Simulation summary

crystal, case, theory, S-C distance at the transition state (a bond that the reaction breaks) [Å], lower bound on the transition state's imaginary frequency [cm-1], zero-point correction to the activation barrier [eV]
clean Ru(0001) surface, "reaction CH3S* → CH3* + S* at a full inhibitor layer of methanethiol (bound by MeSH → CH3S* + ½ H2; 6.3 per nm²), 1.57 nm² cell", r²SCAN+rVV10, 2.19, 342, -0.06